Calculated properties

HISS gives a Ga dangling bond (backed by two As and one O) with Si in place of the Ga near the interface of Al2O3 on Ga-terminated GaAs(001) (0.7 Å into GaAs from interface 1 (cation-terminated top (001) face of GaAs, in contact with Al2O3)) (remark: one site in one model; one charge is only metastable; the same calculation in HSE06 missed its lab check) a 0/-1 CTL relative to the GaAs VBM of 2.51 eV.
RPBE//rev-vdW-DF2 gives Rh(C2H4)* → Rh* + C2H4* on the Rh(100) surface (remark: this method puts whole depositions too far uphill) a surface reaction energy ΔE, each adsorbate in its own cell of 0.33 eV.
r²SCAN molecular dynamics predicts that the recoil ejection of WCl2 from the surface of initially clean W(110) with 7.1 Cl atoms added per nm² (collective kick of the WCl2 unit (shared ligands in) along the surface normal, outward, 10 W–W and 4 Cl–W bonds to the surface, W at −1.93 Å relative to the highest atom, 0.85 nm² cell, 0 K, one 11.87 eV trajectory) has a normal kinetic energy of WCl2 at 17.2 fs of 10.29 eV, a normal kinetic energy of WCl2 at 36.1 fs of 8.09 eV, a normal kinetic energy of WCl2 at 60.17 fs of 5.81 eV, a normal kinetic energy of WCl2 at 84.88 fs of 4.36 eV, a normal kinetic energy of WCl2 at 114.19 fs of 2.88 eV and a normal kinetic energy of WCl2 at 154.38 fs of 1.56 eV.
optB86b-vdW on r²SCAN geometries gives cadmium diffusing by the vacancy mechanism in cubic zirconium monocarbide (Fm-3m) (replacing carbon, with a carbon-site vacancy as its partner) (remark: the same calculation in r2SCAN missed its lab check) an E_a for diffusion at constant c_v of 3.24 eV.
ωB97M-V/SMD//B3LYP-D4 predicts that the Si(SiH3)2(OH)-H cluster (silicon model) with its Si-H bond oxidized by peracetic acid and HF in aqueous solution (multi-step oxidation pathway, 3 extra explicit waters, 1 mol L⁻¹ pre-associated etchant) (remark: this method missed its lab check) has an electronic energy of the post-reaction complex with respect to the separated reactants of -505.6 kJ mol⁻¹.
LAK on r²SCAN geometries predicts that an O atom (bonded to 2 In and 1 Ga; 3.08 Å from the defect) at an O vacancy (charge +2; the missing O was bonded to 1 In and 3 Zn; nearest metals Zn at 1.8 Å, Zn at 2.0 Å, Zn at 2.2 Å, In at 2.4 Å and Ga at 3.5 Å) in amorphous multicomponent oxide with In, Ga and Zn cations in a mole ratio of 1:1:4 (remark: such values missed their lab check; a learned potential made the glass) has a NQCC C_Q for ¹⁷O of 3.91 MHz.
RPBE gives S substituting for Si at the (211) twin boundary in C11b WSi2 (1 solute atom per 0.85 nm²) (remark: not checked against measurements) a solute segregation energy to the energetically preferred site from a substitutional site in bulk WSi2 (negative if bound) of -1.23 eV.
rev-vdW-DF2 predicts that the dissociation of adsorbed HfHCl2 into adsorbed HfHCl and Cl on the Hf/N-terminated HfN(100) surface (remark: this method puts whole depositions too far uphill) has a surface reaction energy ΔE, each adsorbate in its own cell of 0.31 eV.
LAK on r²SCAN geometries gives an In atom (bonded to 4 O and 1 H; to 5 O without the defect; 1.93 Å from the defect) at an O vacancy holding one H (charge +1; as H on metal; the missing O was bonded to 1 In and 2 Zn; nearest metals Zn at 1.9 Å, In at 1.9 Å, Zn at 2.4 Å, In at 3.4 Å and In at 3.5 Å) in amorphous In-Zn oxide (In:Zn = 2:1) (remark: such values missed their lab check, which had only other elements; a learned potential made the glass) a nuclear quadrupole interaction constant C_Q(¹¹⁵In) of -275 MHz.
PBEsol on r²SCAN+rVV10 geometries gives a free-standing (111) film of 6 cation layers cut from polar orthorhombic (Pca21) Hf0.5Zr0.5O2 (polar axis c, Hf and Zr in alternate planes, with 1 × (OH⁻ added on the positive face and H⁺ added on the negative face), doped with 1 Ti for Hf per 45 Å² cell, dopants in the middle layers) (remark: not checked against measurements) an energy of solution of rutile TiO2 with formation of monoclinic HfO2 of 0.347 eV per Ti.
r²SCAN with a full core hole predicts that an O atom (neighbours Ga at 1.83 Å (which has 4 O), Zn at 2.00 Å (4 O), Zn at 2.04 Å (4 O), In at 2.22 Å (5 O)) in amorphous multicomponent oxide with In, Ga and Zn cations in a mole ratio of 2:1:1 (quenched, defect-free, sample ID 7, 1 eV broadening applied, energy calibrant: measured ZnO peak) (remark: not checked against measurements; a learned potential made the glass) has an absolute height of the 1st of 3 peaks in the oxygen K-edge absorption spectrum of 0.86 Mb, a peak absorption cross section at the oxygen K edge (2nd peak out of 3) of 1.21 Mb and an O K-edge NEXAFS cross section at the 3rd of 3 maxima of 0.61 Mb.
GGA-PBEsol predicts that Gd/F co-substituted polar orthorhombic Hf0.5Zr0.5O2, Gd at 12.5% of the cation sublattice and F at 6.25% of the anion sublattice (σ = 0, Hf14Zr14Gd4O60F4 SQS (one configuration), lowest path found for P reversal of 32 f.u., no constraint on the path) (remark: not checked against measurements; may be too low) has a ferroelectric switching barrier of 42.6 meV per formula unit.